DFT results

| Formula | Symmetry | Case | Theory | Remark | Result |
|---|---|---|---|---|---|
| Sn₂GaIn₆ | #12 | (100) slab, 12.4 Å thick | PBEsol | - | mean distance to the nearest neighbour 3.110 Å; distance between the film's outermost nuclei 10.62 Å; shortest distance between two atoms 3.002 Å |
| Ru₂Y₄Mg₃ | #10 | (110) slab, 3.4 Å thick | r2SCAN | - | calculated band gap 0.0 eV |
| CoCuK₂H₆ | #164 | (11-20) slab, 11.1 Å thick | PBEsol | - | ionization potential 3.1 eV |
| orthorhombic CdCu₂GeSe₄ | - | (010) slab, 13.7 Å thick | LDA | - | ionization potential 5.1 eV |
| NbInO₄ | #30 | neutral In-on-Nb antisite (In_Nb), 24-atom supercell, referenced to the pure elements | PET-OMat-S+D3(BJ) (machine-learned potential) | - | formation energy 7.4 eV |
| Cu₈PdSc₃ | #156 | neutral Pd-on-Cu antisite (Pd_Cu) (site 3 of 4), supercell size: 36 atoms | HSE06 | - | density of states within about 0.4 eV of the Fermi level 0.459 states/eV per atom |
| MoVSe₃Te | #44 | - | rev-vdW-DF2 | - | magnetic moment 0.1 μB/atom |
| Cd2Hg2SeTe3 | Pmm2 | Br substituting for Te (site 1 of 2), 1 in 12 | r2SCAN | doubtful | substitution energy -0.2 eV |